Computed values

compound & symmetry & system & method & computed electronic band gap [eV] \\
\hline
Ga4NP2Sb & R3m & on the lattice of Ga4NP2As & HISS+SOC & 0.00 \\